Computed values

ordered Ga0.25Al0.75P in P-43m, #215, hafnium at the gallium position, chemically ordered alloy
functional: DFT-r2SCAN
distance from the Hf atom to its nearest neighbour, P (charge +1): 2.50 Å
displacement of the Hf atom from the lattice site (charge +1): 0.02 Å
distance from the Hf atom to its nearest neighbour, P (charge 0): 2.50 Å
displacement of the Hf atom from the lattice site (charge 0): 0.01 Å